Formula, Symmetry, Case, Method, Result
Y3IrAg2, "P-3m1, #164", -, PET-OMAD-S (machine-learned potential), lowest zone-center optical phonon frequency (negative if imaginary) 68.31 1/cm
SiP, "C2/m, #12", under uniaxial strain of -1.5% in the [010] direction, rVV10, lowest zone-center optical phonon frequency (negative if imaginary) 95.01 1/cm
AlSe, "Pnnm, #58", -, r²SCAN, "lowest zone-center optical phonon frequency (negative if imaginary) 57.72 1/cm; relative permittivity εr (electronic contribution, averaged over directions) 6.021; polarization-averaged long-wavelength refractive index 2.454"
Ag2WS4, "I-42m, #121", -, r2SCAN+rVV10, lowest zone-center optical phonon frequency (negative if imaginary) 47.53 1/cm